Simulation summary

compound & functional & formation enthalpy [eV/atom] \\
\hline
cristobalite-type BPO$_{4}$ & GGA-PBEsol & -2.42 \\